Calculated properties

Formula  Case  Functional  Remark  Piezoelectric modulus e33 [C/m²]  Piezoelectric modulus e31 [C/m²]  Piezoelectric modulus e32 [C/m²]  Piezoelectric modulus e15 [C/m²]  Piezoelectric modulus e24 [C/m²]
polar orthorhombic (Pca21) Hf0.5Zr0.5O2 with Cd on 3.12% of the cation sites and compensating vacancies on 1.56% of the O sites  σ = 0, Zr16Hf15CdO63 SQS (one configuration), monodomain, direction 1 = longest axis, direction 3 = +P defined from the fluorite structure  r2SCAN+rVV10  not checked against measurements  -1.34  -1.34  -1.60  -0.17  0.65
polar orthorhombic ZrO2 (space group 29) with a cation-site Ge fraction of 6.25%  film orientation (111), biaxial strain +1%, alloy model: one Zr30Ge2O64 SQS, domain state: single, tensor axes: 1 = long axis, 3 = P direction from the fluorite reference  r2SCAN+rVV10  not checked against measurements  -1.94  -2.56  -2.19  -0.46  0.93
Zn,Mo-codoped polar orthorhombic ZrO2 (Pca2₁) with 3.12% Zn and 3.12% Mo on the cation sites  σ = 0, Zr30ZnMoO64 SQS (one configuration), monodomain, direction 1 = longest axis, direction 3 = +P defined from the fluorite structure  DFT (PBEsol)  not checked against measurements  -1.78  -2.35  -2.10  -0.32  0.76
polar orthorhombic (Pca21) ZrO2 with Ca on 3.12% of the cation sites and compensating vacancies on 1.56% of the O sites  film orientation (111), biaxial strain +2%, alloy model: one Zr31CaO63 SQS, domain state: single, tensor axes: 1 = long axis, 3 = P direction from the fluorite reference  DFT (r2SCAN)  not checked against measurements  -1.19  -2.34  -2.04  -0.38  0.75